B-doped 3C-SiC (F-43m) with 6.25% of the C sites substituted (3.0×10²¹ cm⁻³), periodically repeated neutral dopants, lattice constants fixed at the undoped r2SCAN values, no SOC / TASK on r2SCAN geometries (remark: the same calculation in HSE06 missed its lab check; the mass is rough, as the band is strongly mixed) / optical effective mass of the valence-band holes 0.690 m_0 / bare free-carrier plasmon energy 2.46 eV
Al-doped Si3Ge (P-4m2, 1.5×10²¹ cm⁻³, 4.17% of Si sites substituted), ordered alloy, periodic array of neutral dopants, site beside 2 Si and 2 Ge, at the undoped r2SCAN lattice, site symmetry mm2, no spin-orbit coupling / HSE06 on r2SCAN geometries (remark: this method missed its lab check; another form is close in energy, and other methods may prefer it) / optical effective mass of the valence-band holes 0.376 m_0 / bare free-carrier plasmon energy 2.35 eV
Ta-doped 2H-MoSe2 (P63/mmc, 12.5% of Mo sites substituted, 2.0×10²¹ cm⁻³), periodically doped bulk layered solid, neutral dopants, cell held at the pristine r2SCAN+rVV10 size and shape, no spin-orbit interaction / TASK on r2SCAN+rVV10 geometries (remark: the same calculation in HSE06 missed its lab check; the sampled k-points may miss some valleys) / optical effective mass of the valence-band holes 0.979 m_0 / bare free-carrier plasmon energy 1.69 eV
SiGe (F-43m) with Ga on 6.25% of the Si sites (1.5×10²¹ cm⁻³), ordered alloy, periodic array of neutral dopants, at the undoped r2SCAN lattice, no spin-orbit coupling / TASK on r2SCAN geometries (remark: the same calculation in HSE06 missed its lab check) / optical effective mass of the valence-band holes 0.320 m_0 / bare free-carrier plasmon energy 2.51 eV
diamond-cubic Si (Fd-3m) with 3.12% of its atoms replaced by In (1.5×10²¹ cm⁻³), periodically repeated neutral dopants, lattice constants fixed at the undoped r2SCAN values, no SOC / DFT-r2SCAN (remark: the same calculation in HSE06 missed its lab check; the mass is rough, as the band is strongly mixed) / optical effective mass of the valence-band holes 0.399 m_0 / bare free-carrier plasmon energy 2.31 eV
boron-doped diamond (Fd-3m, 1.56% of C sites substituted, 2.8×10²¹ cm⁻³), periodically repeated neutral dopants, lattice constants fixed at the undoped r2SCAN values, no SOC / LAK on r2SCAN geometries (remark: the same calculation in HSE06 missed its lab check) / optical effective mass of the valence-band holes 0.525 m_0 / bare free-carrier plasmon energy 2.70 eV
Si3Ge:Ga (P-4m2, [Ga] = 2.5×10²⁰ cm⁻³, 2.08% of Ge sites), atomically ordered alloy, neutral dopants on a regular lattice, r2SCAN cell of the dopant-free crystal, SOC off / TASK on r2SCAN geometries (remark: the same calculation in HSE06 missed its lab check) / optical effective mass of the valence-band holes 0.291 m_0 / bare free-carrier plasmon energy 1.09 eV
heavily doped SiGe (F-43m) with 3.12% substitution of Ge by Tl ([Tl] = 7.3×10²⁰ cm⁻³), ordered alloy, periodic dopants in charge state q = 0, undoped lattice parameters from r2SCAN, w/o SOC / LAK on r2SCAN geometries (remark: the same calculation in HSE06 missed its lab check) / optical effective mass of the valence-band holes 0.343 m_0 / bare free-carrier plasmon energy 1.72 eV
4H-SiC (P63mc) with B on 2.08% of the C sites (1.0×10²¹ cm⁻³), periodic array of neutral dopants, site beside 4 Si (quasi-cubic), at the undoped r2SCAN lattice, site symmetry 3m, no spin-orbit coupling / TASK on r2SCAN geometries (remark: the same calculation in HSE06 missed its lab check; another form is close in energy, and other methods may prefer it; the mass is rough, as the band is strongly mixed) / optical effective mass of the valence-band holes 1.38 m_0 / bare free-carrier plasmon energy 1.00 eV
SiGe:Ga (F-43m, N_Ga = 8.7×10²⁰ cm⁻³, 3.7% of Ge sites), atomically ordered alloy, neutral dopants on a regular lattice, r2SCAN cell of the dopant-free crystal, SOC off / HSE06 on r2SCAN geometries (remark: this method missed its lab check) / optical effective mass of the valence-band holes 0.325 m_0 / bare free-carrier plasmon energy 1.92 eV
4H-SiC (P63mc) with Al on 6.25% of the Si sites (3.0×10²¹ cm⁻³), periodic array of neutral dopants, site beside 4 C (hexagonal), at the undoped r2SCAN lattice, site symmetry 3m, no spin-orbit coupling / TASK on r2SCAN geometries (remark: the same calculation in HSE06 missed its lab check; another form is close in energy, and other methods may prefer it; the mass is rough, as the band is strongly mixed) / optical effective mass of the valence-band holes 1.32 m_0 / bare free-carrier plasmon energy 1.78 eV
SiGe:In (F-43m, N_In = 2.2×10²⁰ cm⁻³, 0.926% of Si sites), atomically ordered alloy, neutral dopants on a regular lattice, r2SCAN cell of the dopant-free crystal, SOC off / LAK on r2SCAN geometries (remark: the same calculation in HSE06 missed its lab check) / optical effective mass of the valence-band holes 0.329 m_0 / bare free-carrier plasmon energy 0.954 eV
Si (Fd-3m) with B on 0.781% of the Si sites (3.9×10²⁰ cm⁻³), periodic array of neutral dopants, at the undoped r2SCAN lattice, no spin-orbit coupling / DFT-r2SCAN (remark: the same calculation in HSE06 missed its lab check) / optical effective mass of the valence-band holes 0.345 m_0 / bare free-carrier plasmon energy 1.24 eV
3C-SiC (F-43m) with B on 0.926% of the Si sites (4.5×10²⁰ cm⁻³), periodic array of neutral dopants, at the undoped r2SCAN lattice, no spin-orbit coupling / LAK on r2SCAN geometries (remark: the same calculation in HSE06 missed its lab check) / optical effective mass of the valence-band holes 0.712 m_0 / bare free-carrier plasmon energy 0.931 eV
hexagonal SiC (4H, P6₃mc) with 3.0×10²¹ B atoms/cm³ occupying 6.25% of the Si positions, neutral impurity under periodic boundary conditions, hexagonal-layer site surrounded by 4 C, site-symmetry group 3m, cell held at the undoped r2SCAN lattice, without spin-orbit coupling / TASK on r2SCAN geometries (remark: the same calculation in HSE06 missed its lab check; another form is close in energy, and other methods may prefer it) / optical effective mass of the valence-band holes 1.09 m_0 / bare free-carrier plasmon energy 1.95 eV
As-doped 2H-MoSe2 (P63/mmc) with 1.56% of Se sites substituted (5.0×10²⁰ cm⁻³), periodically doped bulk layered solid, neutral dopants, cell held at the pristine r2SCAN+rVV10 size and shape, no spin-orbit interaction / LAK on r2SCAN+rVV10 geometries (remark: the same calculation in HSE06 missed its lab check; the sampled k-points may miss some valleys) / optical effective mass of the valence-band holes 1.06 m_0 / bare free-carrier plasmon energy 0.810 eV
SiGe (F-43m) with B on 3.12% of the Ge sites (7.3×10²⁰ cm⁻³), ordered alloy, periodic array of neutral dopants, at the undoped r2SCAN lattice, no spin-orbit coupling / TASK on r2SCAN geometries (remark: the same calculation in HSE06 missed its lab check) / optical effective mass of the valence-band holes 0.296 m_0 / bare free-carrier plasmon energy 1.85 eV
SiGe (F-43m) with Tl on 3.12% of the Si sites (7.3×10²⁰ cm⁻³), ordered alloy, periodic array of neutral dopants, at the undoped r2SCAN lattice, no spin-orbit coupling / HSE06 on r2SCAN geometries (remark: this method missed its lab check) / optical effective mass of the valence-band holes 0.331 m_0 / bare free-carrier plasmon energy 1.75 eV
Si3Ge:Ga (P-4m2, [Ga] = 7.5×10²⁰ cm⁻³, 2.08% of Si sites), ordered alloy, periodic array of neutral dopants, site beside 2 Si and 2 Ge, at the undoped r2SCAN lattice, site symmetry mm2, no spin-orbit coupling / DFT-r2SCAN (remark: the same calculation in HSE06 missed its lab check; another form is close in energy, and other methods may prefer it) / optical effective mass of the valence-band holes 0.346 m_0 / bare free-carrier plasmon energy 1.73 eV
As-doped 2H-WSe2 (P63/mmc, 6.25% of Se sites substituted, 2.0×10²¹ cm⁻³), periodically doped bulk layered solid, neutral dopants, cell held at the pristine r2SCAN+rVV10 size and shape, no spin-orbit interaction / LAK on r2SCAN+rVV10 geometries (remark: the same calculation in HSE06 missed its lab check; the sampled k-points may miss some valleys) / optical effective mass of the valence-band holes 0.929 m_0 / bare free-carrier plasmon energy 1.73 eV
crystalline silicon (Fd-3m) with 7.7×10²⁰ cm⁻³ of indium impurities occupying 1.56% of the lattice sites, periodically repeated neutral dopants, lattice constants fixed at the undoped r2SCAN values, no SOC / LAK on r2SCAN geometries (remark: the same calculation in HSE06 missed its lab check; the mass is rough, as the band is strongly mixed) / optical effective mass of the valence-band holes 0.401 m_0 / bare free-carrier plasmon energy 1.63 eV
V-doped 2H-WSe2 (P63/mmc) with 3.12% of W sites substituted (5.0×10²⁰ cm⁻³), periodically doped bulk layered solid, neutral dopants, cell held at the pristine r2SCAN+rVV10 size and shape, no spin-orbit interaction / LAK on r2SCAN+rVV10 geometries (remark: the same calculation in HSE06 missed its lab check; the sampled k-points may miss some valleys) / optical effective mass of the valence-band holes 0.889 m_0 / bare free-carrier plasmon energy 0.884 eV
Nb-doped 2H-MoTe2 (P63/mmc) with 3.12% of Mo sites substituted (4.1×10²⁰ cm⁻³), periodically doped bulk layered solid, neutral dopants, cell held at the pristine r2SCAN+rVV10 size and shape, no spin-orbit interaction / r2SCAN on r2SCAN+rVV10 geometries (remark: the same calculation in HSE06 missed its lab check; the sampled k-points may miss some valleys) / optical effective mass of the valence-band holes 1.36 m_0 / bare free-carrier plasmon energy 0.641 eV